Simulation summary

compound; case; functional; remark; thermochemical threshold energy at 0 K [eV]
gas-phase EI fragmentation pathway AsO2Br + e⁻ → AsOBr + O⁺ + 2e⁻; -; PBE0-D3(BJ)//ωB97X-D3(BJ); not checked against measurements; 16.63
gas-phase dissociative ionization e⁻ + Pt(CO)2(CNMe) → Pt(CO)(CNMe)⁺ + CO + 2 e⁻; CNMe: methyl isocyanide; r2SCAN-D4//ωB97X-D3(BJ); not checked against measurements; 9.31